Simulation summary

With r2SCAN+rVV10, we obtain for the reaction PH3 → PH2* + H* on clean Ge(100)-p(2×2) with buckled dimers (in-plane cell area 1.28 nm²) a length of the new P-Ge bond in the product of 2.35 Å and a length of the new H-Ge bond in the product of 1.54 Å.